Calculations on a surface Hf atom (bonded to 6 O, and to Cl of the adsorbate; 1.6 Å below the adsorbate-free surface's top heavy atom; one of 2 alike) beside the adsorbed product of the step O-H* + TiCl4 → O-TiCl3* + HCl on hydroxylated monoclinic HfO2(-111), with 2.3 terminal OH and 2.3 bridging OH per nm² (coverage 0.76 per nm²) with r2SCAN+rVV10 (remark: the product may have lower forms) yield a minimum Hf–O bond length of 2.00 Å, a max. Hf-O bond distance of 2.26 Å and a substrate–adsorbate bond distance d(Hf–Cl) of 2.66 Å.